Simulation summary

According to r2SCAN meta-GGA, As on Ga's site next to B on Ga's site in zinc-blende GaAs (space group F-43m) (charge +2, Cs symmetry) has a B–As separation averaged over 4 neighbours of the defect's boron atom (64-site supercell, single-k-point sampling) of 2.176 Å and a net spin magnetic moment of 0 μ_B.